Computed values

Crystal & Space group & System & Theory & Remark & Result \\
\hline
splitting of surface-bound NO into adsorbed nitrogen and oxygen atoms on Ru(0001) & - & - & RPBE//rev-vdW-DF2 & - & reaction barrier measured from the adsorbed reactant 1.10 eV \\
gaseous MoCl5(NHtBu) & - & name: (tert-butylamido)pentachloromolybdenum & PBE0-D3(BJ)//ωB97X-D3(BJ) & not checked against measurements & negative-ion vertical detachment energy (ion made up of loosely held fragments) 3.99 eV \\
wurtzite GaN & P63mc & B on Ga's site next to interstitial N, charge +1, spin 1, about Cs symmetry, nucleus: Ga with 4 N at 1.89 to 2.12 Å, 2.12 Å from the atom with the most spin & HSE & - & ⁶⁹Ga quadrupolar coupling constant C_Q 67.8 MHz; EFG asymmetry (V_xx − V_yy)/V_zz 0.19; N↑ − N↓ in the atom's Voronoi cell 0.017 electrons; l = 1 component of the spin population in the atom's PAW sphere 0.002 electrons; d contribution to the site's PAW-sphere spin magnetisation 0.012 electrons \\
amorphous InGaZnO4 with a low mass density of 5.53 g cm⁻³ & - & In atom (neighbours O at 2.10, 2.13, 2.19, 2.22, 2.26 and 2.27 Å; nearest metal Zn at 3.06 Å; 4.82 Å from the defect) at an O vacancy (charge +1; the missing O was bonded to 3 In and 1 Ga; nearest metals Ga at 1.8 Å, In at 2.3 Å, In at 2.5 Å, In at 2.7 Å and Ga at 3.3 Å) & HSE06 on r2SCAN geometries & a learned potential made the glass; this form is never the stable one in HSE06 & s-like net spin within the atom's PAW radius 0.003 electrons; p contribution to the atom's net spin in its projector augmented-wave (PAW) sphere 0.003 electrons; net spin of d character in the atom's projector augmented-wave sphere 0.001 electrons \\
reaction Mo((CH3)3CN)2(HN(CH3)2)N* → Mo((CH3)3CN)2N* + HN(CH3)2* on Mo/N-terminated β-Mo2N(001) & - & - & RPBE//rev-vdW-DF2 & this method puts whole depositions too far uphill; the program warned about an electronic state & Δ_rE for separately adsorbed species -0.83 eV \\
S substituting for Si at the coincidence interface of Si-terminated CoSi2(111) with bcc Ta(110) & - & one solute atom per 1.22 nm², matched at 5:8 surface cells, rotated by 24.7°, Ta strained by 0.5% and -1.5% & r²SCAN & this method missed its lab check; an idealized interface, with no sites tried inside the Ta; the conductor would break within itself first & ΔW_sep per solute atom (Rice-Wang), solute on the Ta fracture surface, negative for embrittlement -2.19 eV; change in the Griffith work of interfacial separation due to the solute (solute on the Ta fracture surface) -0.29 J/m² \\
cyclo[CH2CH2CH2CHCHCH] adsorbed on Mo(111) & - & - & rev-vdW-DF2 & - & shortest C–Mo bond length between adsorbate and surface 2.19 Å; shortest H–Mo bond length between adsorbate and surface 2.10 Å; longest C–C bond in the adsorbed species 1.53 Å; carbon–hydrogen bond length in the adsorbate 1.15 Å \\
perovskite SrTiO3:Zn,Nb (1 Zn_Ti + 2 Nb_Ti per 8 f.u.) & - & lowest arrangement found, stress-free, space group P4, pseudocubic axes a ≤ b ≤ c & DFT-LDA & not checked against measurements; functionals give different space groups; omits the quantum motion that keeps real SrTiO3 non-polar; includes local shifts around the defects & mean polar off-centring of titanium along the a axis 0.000 Å; average polar shift of Ti in the b direction 0.000 Å; mean polar off-centring of titanium along the c axis 0.043 Å \\